{"formula": "InGaAlP3", "sg": "Cm", "xc": "GGA-PBEsol", "a-axis lattice constant [Å]": 13.11, "cell length b [Å]": 3.949, "unit-cell parameter c [Å]": 5.597, "theoretical density [g/cm³]": 3.859, "average nearest-neighbor distance [Å]": 2.385, "conventional unit-cell parameter β [degrees]": 115.2}
{"formula": "rhombohedral SrBaO2", "sg": "R-3m, No. 166", "xc": "LDA", "a-axis lattice constant [Å]": 3.726, "unit-cell parameter c [Å]": 18.37, "theoretical density [g/cm³]": 5.793, "average nearest-neighbor distance [Å]": 2.611, "shortest O–neighbor distance in the first coordination shell [Å]": 2.580, "longest O–X distance (X = first-shell neighbor) [Å]": 2.704}
{"formula": "orthorhombic SnCdZn3Ag3", "sg": "Pmm2, No. 25", "case": "-1.6% (100) biaxial strain", "xc": "GGA-PBEsol", "a-axis lattice constant [Å]": 3.201, "cell length b [Å]": 8.365, "unit-cell parameter c [Å]": 5.327, "theoretical density [g/cm³]": 8.740, "average nearest-neighbor distance [Å]": 2.700, "shortest Sn–neighbor distance in the first coordination shell [Å]": 3.013}
{"formula": "MnCo3", "sg": "R-3m", "xc": "GGA-PBEsol", "a-axis lattice constant [Å]": 7.912, "unit-cell parameter c [Å]": 2.436, "theoretical density [g/cm³]": 8.741, "average nearest-neighbor distance [Å]": 2.424, "shortest Co–neighbor distance in the first coordination shell [Å]": 2.424, "longest Co–X distance (X = first-shell neighbor) [Å]": 2.436}
{"formula": "orthorhombic BiGaPt2", "sg": "Pmmn, No. 59", "xc": "GGA-PBEsol", "a-axis lattice constant [Å]": 4.083, "cell length b [Å]": 5.518, "unit-cell parameter c [Å]": 6.908, "theoretical density [g/cm³]": 14.27, "average nearest-neighbor distance [Å]": 2.606, "shortest Pt–neighbor distance in the first coordination shell [Å]": 2.529}
{"formula": "trigonal VNbN2", "sg": "P3m1, No. 156", "case": "+1% (0001) biaxial strain", "xc": "GGA-PBE", "a-axis lattice constant [Å]": 2.892, "unit-cell parameter c [Å]": 11.04, "theoretical density [g/cm³]": 7.133, "average nearest-neighbor distance [Å]": 2.147, "shortest Nb–neighbor distance in the first coordination shell [Å]": 2.198, "longest Nb–X distance (X = first-shell neighbor) [Å]": 2.245}
{"formula": "cubic indium nitride", "xc": "GGA-PBEsol", "a-axis lattice constant [Å]": 4.980, "theoretical density [g/cm³]": 6.930, "average nearest-neighbor distance [Å]": 2.156, "shortest N–neighbor distance in the first coordination shell [Å]": 2.156, "longest N–X distance (X = first-shell neighbor) [Å]": 2.156, "measured": "a = 4.98 Å (cubic, 300 K), density 6.97 g/cm³ (cubic, X-ray)"}
{"formula": "orthorhombic ZrHfN2", "sg": "Pmmn, No. 59", "xc": "GGA-PBE", "a-axis lattice constant [Å]": 3.176, "cell length b [Å]": 5.474, "unit-cell parameter c [Å]": 5.503, "theoretical density [g/cm³]": 10.34, "average nearest-neighbor distance [Å]": 2.276}